Relaxed structures from a DFT study of these cases:
- a Ga vacancy with added H near the interface of amorphous SiO2 on β-Ga2O3(-201)
- a Ga vacancy near the interface of amorphous SiO2 on β-Ga2O3(-201)

They can include metastable forms and reference structures, such as a clean host or a free molecule. Learned potentials proposed many of the starting structures, and made any amorphous part.

A periodic cell (Ga59HO156Si33, charge +1, net moment 1 μB), relaxed in r2SCAN:
249
Lattice="10.5862 0 0 0.3246 10.5813 0 0 0 27.0751" pbc="T T T"
Ga 4.117 6.835 0.306
Ga 8.013 0.587 0.38
Ga 10.279 2.886 0.643
Ga 1.775 4.761 0.686
O 9.798 1.104 0.849
O 3.53 5.163 0.846
O 5.841 7.165 0.911
O 8.07 9.388 0.905
O 1.443 3.025 1.119
O 8.985 6.533 1.068
O 2.084 0.322 1.225
Ga 6.397 8.83 1.32
O 10.785 8.875 1.277
O 6.962 1.631 1.425
O 3.054 7.994 1.39
O 4.134 2.375 1.478
O 6.312 4.472 1.469
O 5.158 10.103 1.529
O 9.09 3.853 1.589
O 0.858 5.964 1.707
Ga 4.573 4.085 2.214
Ga 0.171 0.073 2.282
Ga 5.333 1.206 2.339
Ga 7.459 3.231 2.311
Ga 6.602 6.099 2.34
Ga 9.056 8.447 2.275
Ga 2.49 2.09 2.401
Ga 1.499 7.54 2.434
Ga 3.544 9.6 2.413
Ga 9.712 5.452 2.546
O 7.22 7.988 2.986
O 0.807 1.518 3.319
O 1.732 9.309 3.336
O 9.545 10.043 3.272
O 3 3.672 3.405
O 5.101 5.67 3.407
O 10.065 7.277 3.423
O 3.505 0.735 3.454
O 5.797 2.864 3.461
O 7.971 5.301 3.466
O 6.374 0.096 3.66
O 8.541 2.275 3.671
O 4.548 8.538 3.694
O 0.143 4.378 3.757
O 2.34 6.539 3.807
Ga 8.05 0.596 4.165
Ga 10.244 2.674 4.201
Ga 1.863 4.817 4.227
Ga 4.067 6.867 4.277
Ga 6.213 9.032 4.258
Ga 1.579 9.412 5.222
Ga 3.42 0.929 5.286
Ga 5.604 3.068 5.261
Ga 7.79 5.189 5.303
Ga 9.968 7.309 5.284
O 5.095 1.398 5.885
O 7.282 3.528 5.899
O 9.464 5.655 5.911
O 1.054 7.772 5.867
O 3.243 9.839 5.879
O 0.083 0.034 5.996
O 2.263 2.136 6.05
O 8.749 8.487 6.002
O 7.905 0.691 6.057
O 10.09 2.803 6.075
O 4.456 4.249 6.084
O 1.703 4.926 6.097
O 6.605 6.383 6.055
O 3.889 7.031 6.131
O 6.038 9.135 6.094
Ga 9.438 10.029 7.008
Ga 6.122 0.333 7.069
Ga 0.707 1.558 7.06
Ga 8.32 2.445 7.104
Ga 2.895 3.67 7.077
Ga 10.503 4.552 7.1
Ga 5.071 5.768 7.114
Ga 2.098 6.668 7.093
Ga 7.244 7.873 7.095
Ga 4.263 8.782 7.128
O 9.523 1.2 8.101
O 1.122 3.302 8.094
O 3.307 5.427 8.134
O 0.546 6.083 8.121
O 5.495 7.542 8.145
O 2.714 8.198 8.139
O 7.634 9.639 8.054
O 6.775 1.815 8.193
O 8.944 3.963 8.162
O 10.424 8.95 8.236
O 4.924 10.322 8.169
O 1.727 0.487 8.316
O 3.917 2.607 8.335
O 6.095 4.718 8.369
O 8.224 6.834 8.418
Ga 3.404 0.94 8.903
Ga 5.598 3.041 8.92
Ga 9.966 7.277 8.872
Ga 1.517 9.39 8.854
Ga 7.784 5.125 9.001
Ga 7.487 9.834 9.843
Ga 0.971 3.421 9.938
Ga 9.392 1.331 9.968
Ga 3.131 5.573 9.976
Ga 5.304 7.64 9.976
O 9.153 10.236 10.428
O 0.494 1.762 10.54
O 2.646 3.885 10.518
O 4.831 5.989 10.586
O 6.995 8.173 10.643
O 10.36 4.572 10.723
O 9.86 7.418 10.691
H 7.722 7.522 10.72
O 4.189 8.839 10.743
O 1.321 9.472 10.689
O 3.302 1.126 10.773
O 5.48 3.115 10.805
O 1.987 6.751 10.774
O 7.536 5.069 10.854
O 8.233 2.397 10.967
O 6.152 0.146 11.112
Ga 10.174 9.126 11.632
Ga 0.352 6.165 11.679
Ga 2.55 8.345 11.736
Ga 8.87 4.021 11.79
Ga 5.844 4.867 11.763
Ga 1.454 0.718 11.907
Ga 6.599 1.961 11.918
Ga 3.519 2.875 11.869
Ga 4.573 10.344 11.897
O 10.42 0.176 12.638
O 4.759 1.56 12.674
O 2.904 9.998 12.684
O 4.228 4.397 12.773
O 0.688 7.871 12.814
Ga 7.31 9.754 12.777
O 1.986 2.315 12.878
O 1.422 5.091 12.911
O 9.374 5.558 12.883
O 8.842 8.934 12.904
O 6.856 3.619 13.117
O 3.447 7.293 13.084
O 6.066 6.287 13.171
O 7.425 0.915 13.295
O 9.686 2.925 13.251
O 7.279 7.123 13.343
O 5.606 9.397 13.269
Ga 9.211 1.165 13.489
Ga 3.059 5.587 13.51
Ga 0.795 3.513 13.654
Ga 5.037 7.775 13.811
Si 8.53 6.257 14.066
Si 0.355 7.917 14.415
Si 6.883 3.846 14.76
O 9.491 7.286 14.866
O 7.824 5.149 15.018
O 0.728 9.39 14.956
O 1.388 6.871 15.077
O 0.678 4.151 15.375
O 9.276 0.6 15.482
O 7.527 2.546 15.497
O 5.419 4.039 15.454
O 4.892 7.284 15.508
O 3.056 5.236 15.552
Si 1.385 5.482 15.897
Si 0.468 10.498 16.082
O 1.169 1.157 16.274
Si 8.053 1.329 16.39
O 3.159 2.889 16.379
Si 4.099 4.196 16.357
O 3.936 9.452 16.832
O 6.881 0.359 16.913
Si 4.875 8.108 16.853
O 6.418 8.518 17.189
Si 2.101 2.067 17.286
O 0.884 5.833 17.366
O 0.362 9.672 17.443
O 8.917 1.77 17.664
O 4.391 4.688 17.872
O 4.235 7.254 18.081
Si 6.764 9.833 18.053
O 3.072 1.157 18.178
O 8.05 4.145 18.182
O 1.252 2.971 18.327
Si 3.807 10.2 18.283
Si 10.729 6.275 18.739
O 9.108 6.435 18.699
Si 4.828 5.955 18.827
O 6.434 6.129 18.793
O 5.356 10.179 18.84
Si 8.433 2.735 18.863
Si 0.947 9.263 18.911
Si 7.863 5.474 19.098
O 2.531 9.549 19.069
O 7.995 9.565 19.067
O 0.744 7.691 19.18
O 7.084 2.143 19.544
Si 0.597 3.479 19.74
O 0.513 5.094 19.765
O 9.693 2.85 19.857
O 10.547 10.114 19.879
O 4.272 5.888 20.338
Si 9.004 9.808 20.323
O 7.864 4.99 20.638
Si 6.94 1.55 21.064
O 1.386 3.075 21.061
O 8.11 0.458 21.172
O 5.49 0.876 21.282
O 9.107 8.542 21.326
O 3.317 10.277 21.716
Si 7.281 4.365 22.023
Si 4.373 5.596 21.953
O 3.535 2.303 22.143
O 7.312 2.749 22.068
Si 4.131 0.821 22.162
O 5.717 4.73 22.174
Si 2.33 3.34 22.345
O 3.015 4.802 22.359
O 0.897 8.774 22.539
Si 9.839 8.64 22.782
Si 2.169 9.774 22.818
O 4.508 6.891 22.917
O 8.263 4.92 23.168
O 1.185 0.583 23.285
O 9.296 9.991 23.51
O 9.336 7.33 23.59
O 4.537 0.535 23.699
O 1.473 3.088 23.721
O 3.069 9.197 24.025
Si 8.269 6.216 24.137
O 6.733 6.646 24.245
Si 0.928 1.71 24.392
Si 5.225 7.194 24.377
O 5.54 8.776 24.635
Si 4.41 9.901 24.646
O 9.936 1.595 24.75
Si 9.008 0.236 24.898
O 8.707 5.789 25.617
O 4.288 6.69 25.579
O 7.685 0.714 25.663
O 1.682 1.407 25.809
O 9.939 9.695 25.924
O 4.096 10.459 26.135
O 0.237 7.216 26.313
O 1.818 9.354 26.336
Si 2.27 0.153 26.668
O 10.717 4.625 26.714
Si 0.384 8.766 26.698
Si 9.788 6.029 26.768

A periodic cell (Ga59HO156Si33, charge -1, net moment 1 μB), relaxed in r2SCAN:
249
Lattice="10.5862 0 0 0.3246 10.5813 0 0 0 27.0751" pbc="T T T"
Ga 4.122 6.856 0.316
Ga 8.018 0.598 0.393
Ga 10.289 2.893 0.66
Ga 1.785 4.771 0.694
O 9.811 1.107 0.835
O 3.543 5.171 0.821
O 5.852 7.182 0.904
O 8.071 9.396 0.898
O 1.463 3.026 1.092
O 8.986 6.537 1.056
O 2.094 0.326 1.217
O 10.783 8.886 1.266
O 6.963 1.649 1.419
O 3.056 8.011 1.388
Ga 6.401 8.845 1.353
O 4.146 2.379 1.472
O 6.321 4.477 1.458
O 5.156 10.117 1.524
O 9.092 3.869 1.575
O 0.858 5.993 1.676
Ga 4.586 4.091 2.217
Ga 0.184 0.075 2.286
Ga 7.467 3.244 2.324
Ga 6.613 6.105 2.332
Ga 9.063 8.459 2.278
Ga 5.34 1.214 2.356
Ga 2.504 2.097 2.401
Ga 3.557 9.606 2.438
Ga 1.509 7.544 2.452
Ga 9.721 5.467 2.552
O 7.235 7.992 2.982
O 0.818 1.535 3.293
O 1.739 9.317 3.33
O 9.551 10.056 3.255
O 3.007 3.685 3.38
O 5.107 5.678 3.384
O 10.078 7.287 3.415
O 3.517 0.744 3.459
O 5.805 2.872 3.462
O 7.978 5.305 3.453
O 6.4 0.081 3.629
O 8.569 2.271 3.642
O 0.181 4.374 3.712
O 4.583 8.524 3.673
O 2.371 6.523 3.781
Ga 8.062 0.604 4.175
Ga 10.261 2.684 4.204
Ga 1.887 4.813 4.253
Ga 4.088 6.865 4.296
Ga 6.235 9.032 4.285
Ga 1.571 9.425 5.239
Ga 3.434 0.931 5.312
Ga 5.607 3.084 5.277
Ga 7.791 5.23 5.309
Ga 9.967 7.327 5.295
O 1.073 7.761 5.829
O 3.255 9.826 5.841
O 5.124 1.397 5.859
O 7.303 3.548 5.851
O 9.494 5.646 5.859
O 0.067 0.062 5.954
O 7.904 0.721 6.041
O 2.276 2.154 6.038
O 6.588 6.42 6.018
O 8.731 8.514 5.96
O 10.116 2.826 6.059
O 4.45 4.267 6.07
O 1.726 4.92 6.102
O 3.887 7.029 6.133
O 6.032 9.151 6.097
Ga 9.412 10.053 7.011
Ga 6.114 0.363 7.124
Ga 0.72 1.572 7.059
Ga 8.313 2.477 7.086
Ga 2.916 3.67 7.125
Ga 10.519 4.553 7.111
Ga 5.075 5.78 7.137
Ga 2.113 6.665 7.11
Ga 7.226 7.912 7.117
Ga 4.261 8.793 7.152
O 9.526 1.231 8.052
O 1.141 3.311 8.123
O 8.956 3.971 8.14
O 0.553 6.09 8.077
O 5.493 7.547 8.149
O 2.701 8.207 8.113
O 7.633 9.677 8.059
O 4.882 10.351 8.121
O 6.792 1.873 8.173
O 3.325 5.423 8.165
O 10.446 8.954 8.158
O 1.729 0.483 8.266
O 3.949 2.591 8.337
O 6.109 4.707 8.326
O 8.268 6.794 8.282
Ga 9.962 7.29 8.806
Ga 1.516 9.402 8.848
Ga 3.389 0.94 8.96
Ga 5.609 3.054 9.001
Ga 7.784 5.147 8.976
Ga 9.388 1.346 9.904
Ga 7.458 9.877 9.916
Ga 1.018 3.421 10.005
Ga 3.215 5.529 10.045
Ga 5.363 7.653 10.024
O 9.195 10.242 10.321
O 7.096 8.123 10.43
O 0.46 1.766 10.535
O 2.696 3.853 10.581
O 4.917 5.981 10.611
O 10.037 7.413 10.585
O 4.227 8.864 10.728
O 1.366 9.471 10.67
O 3.171 1.096 10.767
O 5.492 3.148 10.845
O 10.386 4.576 10.77
O 7.539 4.905 10.77
O 2.078 6.715 10.837
O 5.994 0.339 10.851
O 8.328 2.235 11.219
H 7.629 8.044 11.303
Ga 10.18 9.097 11.535
Ga 0.362 6.187 11.692
Ga 2.656 8.341 11.735
Ga 1.489 0.655 11.872
Ga 8.86 4.133 11.857
Ga 5.914 4.887 11.857
Ga 6.406 1.837 12.02
Ga 3.609 2.764 11.958
Ga 4.657 10.413 11.954
O 8.59 8.612 12.382
O 10.371 0.124 12.589
O 2.941 9.963 12.696
Ga 9.123 1.373 12.848
O 4.742 1.514 12.818
O 4.254 4.396 12.812
O 9.147 5.767 12.806
O 0.706 7.881 12.787
O 1.952 2.284 12.877
O 1.383 5.116 12.977
O 6.567 6.394 13.019
O 3.609 7.249 13.054
O 6.87 3.572 13.153
O 5.706 9.308 13.192
O 9.688 3.054 13.272
O 7.476 0.761 13.352
Ga 7.5 9.528 13.446
Ga 3.067 5.592 13.47
Ga 0.829 3.487 13.689
Ga 5.288 7.607 13.712
Si 8.136 6.473 13.94
Si 0.374 7.897 14.381
O 7.511 7.968 14.649
Si 6.911 3.857 14.79
O 9.501 7.261 14.764
O 0.727 9.37 14.924
O 7.748 5.229 15
O 1.385 6.85 15.079
O 0.715 4.104 15.423
O 4.912 7.26 15.447
O 7.577 2.567 15.538
O 5.425 3.993 15.491
O 9.171 0.395 15.629
O 3.063 5.221 15.599
Si 1.396 5.462 15.901
Si 0.402 10.444 16.072
O 1.076 1.143 16.262
Si 8.035 1.289 16.39
O 3.138 2.845 16.397
Si 4.091 4.146 16.361
Si 4.859 8.07 16.794
O 3.906 9.409 16.829
O 6.783 0.401 16.93
O 6.367 8.512 17.232
Si 2.033 2.032 17.253
O 0.876 5.841 17.369
O 0.459 9.569 17.424
O 8.856 1.73 17.71
O 4.389 4.616 17.897
O 4.207 7.189 18.011
Si 6.705 9.853 18.047
O 2.955 1.09 18.169
O 8.043 4.148 18.181
O 1.209 2.95 18.319
Si 3.768 10.156 18.273
Si 10.714 6.26 18.734
O 9.093 6.443 18.701
Si 4.81 5.922 18.791
O 6.415 6.12 18.797
Si 8.394 2.732 18.863
Si 0.966 9.208 18.91
O 5.305 10.196 18.855
Si 7.85 5.478 19.085
O 2.551 9.466 19.122
O 7.951 9.595 19.062
O 0.733 7.652 19.245
O 7.031 2.197 19.576
Si 0.558 3.456 19.722
O 0.476 5.069 19.761
O 10.544 10.092 19.84
O 9.651 2.842 19.871
O 4.261 5.892 20.318
Si 8.996 9.827 20.282
O 7.857 5 20.635
O 8.143 0.496 21.14
Si 6.946 1.562 21.075
O 1.352 3.064 21.054
O 5.519 0.847 21.33
O 9.078 8.575 21.315
O 3.32 10.271 21.712
Si 4.366 5.593 21.923
Si 7.278 4.372 22.014
O 3.534 2.305 22.075
O 7.311 2.755 22.097
Si 4.125 0.823 22.151
O 5.71 4.73 22.163
Si 2.324 3.333 22.308
O 3.009 4.796 22.333
O 0.878 8.785 22.524
Si 9.816 8.667 22.763
Si 2.158 9.775 22.8
O 4.497 6.88 22.905
O 8.254 4.938 23.161
O 1.178 0.587 23.26
O 9.286 10.019 23.502
O 9.312 7.358 23.575
O 4.47 0.579 23.713
O 1.501 3.079 23.708
O 3.047 9.195 24.014
Si 8.263 6.231 24.133
O 6.724 6.65 24.253
Si 0.949 1.707 24.383
Si 5.217 7.208 24.356
O 5.54 8.8 24.545
Si 4.391 9.903 24.628
O 9.959 1.602 24.752
Si 9.017 0.25 24.9
O 8.72 5.799 25.604
O 4.288 6.746 25.578
O 7.701 0.735 25.668
O 1.721 1.391 25.784
O 9.943 9.694 25.906
O 4.106 10.417 26.135
O 0.235 7.224 26.295
O 1.816 9.355 26.328
Si 2.283 0.14 26.67
O 10.725 4.632 26.706
Si 0.382 8.77 26.695
Si 9.797 6.032 26.768

A periodic cell (Ga59HO156Si33, charge -2), relaxed in r2SCAN:
249
Lattice="10.5862 0 0 0.3246 10.5813 0 0 0 27.0751" pbc="T T T"
Ga 4.132 6.827 0.318
Ga 8.029 0.552 0.412
Ga 10.299 2.844 0.667
Ga 1.797 4.727 0.69
O 9.823 1.058 0.84
O 3.556 5.129 0.785
O 5.867 7.14 0.899
O 8.081 9.344 0.887
O 1.474 2.98 1.085
O 8.997 6.497 1.05
O 2.113 0.275 1.228
O 10.797 8.845 1.257
O 6.963 1.605 1.415
O 6.329 4.426 1.445
O 3.066 7.966 1.395
Ga 6.41 8.802 1.371
O 4.154 2.329 1.466
O 5.16 10.071 1.52
O 9.091 3.827 1.556
O 0.861 5.954 1.658
Ga 4.595 4.042 2.208
Ga 0.195 0.022 2.295
Ga 7.473 3.198 2.328
Ga 6.622 6.054 2.323
Ga 9.073 8.406 2.271
Ga 5.345 1.165 2.366
Ga 2.514 2.047 2.401
Ga 9.725 5.419 2.549
Ga 1.513 7.498 2.455
Ga 3.569 9.559 2.456
O 7.251 7.938 2.977
O 9.558 10.004 3.246
O 0.828 1.488 3.287
O 1.745 9.269 3.332
O 3.012 3.644 3.358
O 7.981 5.247 3.442
O 5.107 5.63 3.359
O 10.086 7.235 3.406
O 3.53 0.699 3.463
O 5.811 2.823 3.46
O 6.419 0.016 3.612
O 8.584 2.211 3.621
O 0.192 4.313 3.683
O 4.609 8.467 3.661
O 2.381 6.465 3.76
Ga 8.073 0.55 4.182
Ga 10.268 2.632 4.206
Ga 1.89 4.761 4.245
Ga 4.096 6.812 4.286
Ga 6.257 8.974 4.299
Ga 3.435 0.878 5.327
Ga 5.612 3.027 5.283
Ga 7.789 5.183 5.309
Ga 9.955 7.283 5.296
Ga 1.563 9.378 5.251
O 5.133 1.335 5.849
O 7.314 3.493 5.831
O 9.503 5.587 5.829
O 1.071 7.702 5.804
O 3.257 9.765 5.825
O 8.717 8.468 5.943
O 0.055 0.012 5.952
O 7.908 0.674 6.033
O 2.264 2.105 6.02
O 10.111 2.775 6.05
O 6.585 6.378 5.992
O 4.446 4.215 6.051
O 1.715 4.864 6.082
O 3.873 6.971 6.107
O 6.026 9.106 6.097
Ga 9.392 10.003 7.035
Ga 6.111 0.304 7.144
Ga 0.708 1.523 7.069
Ga 8.312 2.423 7.088
Ga 2.906 3.617 7.117
Ga 10.512 4.501 7.105
Ga 5.071 5.734 7.13
Ga 2.108 6.609 7.087
Ga 7.214 7.864 7.14
Ga 4.26 8.735 7.152
O 9.518 1.179 8.056
O 6.786 1.827 8.147
O 1.126 3.26 8.11
O 8.956 3.922 8.134
O 3.304 5.365 8.129
O 0.557 6.032 8.07
O 5.467 7.474 8.108
O 2.695 8.145 8.094
O 10.458 8.879 8.134
O 7.64 9.625 8.052
O 4.865 10.302 8.111
O 1.736 0.426 8.238
O 8.293 6.711 8.237
O 3.945 2.531 8.303
O 6.118 4.641 8.294
Ga 9.962 7.229 8.809
Ga 1.522 9.35 8.83
Ga 3.383 0.892 8.973
Ga 5.601 2.993 8.979
Ga 7.778 5.095 8.982
Ga 9.361 1.274 9.93
Ga 0.982 3.377 10.004
Ga 3.179 5.476 10.009
Ga 5.393 7.584 10.029
Ga 7.453 9.717 9.97
O 9.218 10.145 10.265
O 7.096 7.989 10.354
O 0.441 1.721 10.513
O 4.891 5.883 10.515
O 2.656 3.812 10.551
O 10.091 7.352 10.588
O 1.418 9.432 10.644
O 4.262 8.803 10.747
O 6.004 0.265 10.838
O 3.134 1.09 10.757
O 5.459 3.025 10.812
O 10.388 4.556 10.827
O 7.531 4.782 10.762
O 2.114 6.672 10.891
O 8.324 2.14 11.26
Ga 10.248 9.069 11.49
H 7.991 8.098 11.57
Ga 5.807 4.71 11.734
Ga 0.413 6.184 11.726
Ga 2.711 8.312 11.769
Ga 1.53 0.614 11.86
Ga 3.596 2.647 11.931
Ga 8.861 4.056 11.865
Ga 6.45 1.669 12.078
Ga 4.79 10.262 12.062
O 8.586 8.552 12.239
O 10.41 0.075 12.552
O 4.169 4.288 12.745
O 3.006 9.94 12.689
O 4.747 1.418 12.823
O 0.742 7.973 12.812
O 1.923 2.263 12.884
O 9.025 5.721 12.914
O 6.312 6.079 12.943
Ga 9.145 1.282 12.95
O 1.347 5.16 13.042
O 3.671 7.242 13.094
O 6.774 3.369 13.152
O 9.678 3.004 13.272
O 5.898 9.239 13.266
O 7.546 0.564 13.395
Ga 3.091 5.579 13.385
Ga 0.811 3.482 13.698
Si 7.739 6.129 13.828
Ga 5.389 7.582 13.828
Ga 7.824 9.243 13.753
Si 0.368 8.358 14.385
O 7.369 7.54 14.526
O 9.483 8.872 14.652
Si 6.716 3.667 14.771
O 7.608 4.991 15
O 1.286 9.599 14.979
O 0.777 6.974 15.162
O 5.231 3.995 15.407
O 0.575 4.157 15.395
O 9.463 0.729 15.543
O 2.881 5.387 15.488
O 4.774 7.231 15.526
O 7.368 2.439 15.594
Si 1.184 5.57 15.816
Si 0.594 10.572 16.059
Si 3.958 4.368 16.305
Si 8.16 1.282 16.358
O 1.24 1.212 16.503
O 3.011 3.092 16.485
Si 4.845 8.133 16.806
O 3.995 9.539 16.793
O 7.051 0.214 16.869
O 6.403 8.464 17.164
Si 2.147 2.15 17.441
O 0.877 5.781 17.392
O 0.362 9.649 17.377
O 8.879 1.817 17.705
O 4.36 4.862 17.807
Si 6.82 9.768 17.999
O 4.212 7.398 18.139
O 3.26 1.274 18.22
O 7.995 4.228 18.182
Si 3.884 10.281 18.238
O 1.309 2.96 18.568
Si 10.744 6.315 18.727
O 9.115 6.495 18.723
Si 8.377 2.809 18.841
Si 4.8 6.066 18.813
Si 0.978 9.299 18.823
O 5.435 10.193 18.809
O 6.412 6.221 18.852
O 2.549 9.675 18.994
Si 7.847 5.556 19.096
O 0.805 7.725 19.149
O 8.01 9.478 19.067
O 7.024 2.23 19.546
Si 0.526 3.557 19.846
O 0.491 5.174 19.824
O 10.57 10.117 19.838
O 9.608 2.957 19.881
O 4.247 5.915 20.337
Si 9.029 9.814 20.273
O 7.854 5.062 20.645
Si 6.942 1.581 21.034
O 8.112 0.484 21.094
O 5.496 0.905 21.311
O 1.192 3.191 21.256
O 9.121 8.579 21.325
O 3.319 10.29 21.697
Si 4.378 5.613 21.937
O 3.469 2.33 22.031
Si 7.285 4.388 22.002
Si 4.104 0.865 22.13
O 7.329 2.769 22.06
O 5.714 4.734 22.169
Si 2.306 3.38 22.393
O 3.029 4.824 22.397
O 0.899 8.8 22.544
Si 9.839 8.675 22.775
Si 2.168 9.803 22.798
O 4.532 6.907 22.903
O 8.255 4.943 23.163
O 1.195 0.619 23.263
O 9.303 10.032 23.5
O 9.336 7.363 23.587
O 4.451 0.629 23.697
O 1.572 3.09 23.835
O 3.066 9.223 24.006
Si 8.284 6.234 24.137
O 6.753 6.679 24.268
Si 0.974 1.7 24.428
Si 5.247 7.244 24.352
O 5.568 8.841 24.498
Si 4.411 9.934 24.608
O 9.978 1.6 24.779
Si 9.047 0.238 24.913
O 8.741 5.777 25.599
O 4.316 6.792 25.575
O 7.727 0.699 25.684
O 1.725 1.333 25.82
O 10 9.67 25.886
O 4.137 10.411 26.128
O 0.253 7.187 26.288
O 1.864 9.291 26.339
Si 2.313 0.087 26.687
O 0.152 4.59 26.697
Si 0.415 8.73 26.691
Si 9.818 5.994 26.768
